Task: estimate the PBEsol on HSE06 geometries result for a Ti–Ga defect pair (Ti_Al–Ga_Al) in aluminum nitride (AlN) (charge 0, spin 1/2, about C1 symmetry, nucleus: Al with 4 N at 1.87 to 1.90 Å, 3.15 Å from the atom with the most spin).
Answer: ²⁷Al quadrupolar coupling constant 1.75 MHz and ∫(ρ↑ − ρ↓) dV over the atom's Voronoi cell 0.005 electrons

Task: estimate the ωB97X-D3(BJ) result for the gas-phase protolysis Co(tmeda)Cl2 + CH3CH(CH3)OH → Co(CH3CH(CH3)O)(tmeda)Cl + HCl (tmeda: tetramethylethylenediamine).
Answer: internuclear separation of the reacting Co–Cl bond in the first reactant 2.21 angstrom, Co–Cl Mayer bond order in the first reactant (reacting bond) 0.85, Hirshfeld stockholder charge of the first reactant's cobalt atom 0.26 e, internuclear distance of the reacting H–O bond in the second reactant 0.96 angstrom and MBO of the reacting H–O bond in reactant 2 0.98

Q: What does harmonic transition-state theory on RPBE//rev-vdW-DF2 give for the reaction Si2H6* → SiH3SiH2* + H* on Si-terminated NiSi2(111) precovered with 5.2 CH2CHCH2 per nm² (1.15 nm² cell) (remark: the layer has a lower arrangement that the search missed; the surface itself rearranges; counts from the reactant's rearranged layer; the search may have missed a lower arrangement of the layer)?
A: The log₁₀ of the reaction probability per gas-surface collision at 300 °C, without blocking by the layer is -22.0.

Task: estimate the ωB97M-V/SMD//B3LYP-D4 result for H3O⁺-assisted hydrolysis of Si(OSiH3)(OH)2–OSiH3 (a cluster mimicking SiO2) at the Si–O bond in water (1 extra explicit H2O, etchant concentration 1 mol/L, stepwise via adduct) (remark: this method missed its lab check; with so few waters the barrier may be far off).
Answer: Gibbs free energy barrier at 25 °C (largest rise from the reactants or any preceding minimum) 78.8 kJ mol⁻¹, log10(k_Eyring/s⁻¹) per bond at 25 °C with 1 mol/L etchant -1.0 and dilute-limit log k at 25 °C (k = second-order Eyring rate constant per bond in M⁻¹ s⁻¹) -1.0